formula; space group; functional; result
cubic Al4Ni3YO12; Im-3, #204; r²SCAN; enthalpy of formation -2.50 eV/atom
orthorhombic Ni8Co; Cmcm, #63; r²SCAN; "density 9.18 g/cm³; energy relative to competing phases 43 meV atom⁻¹; atomization energy per atom 4.62 eV/atom; total density of states (TDOS) at EF 1.10 per eV per atom"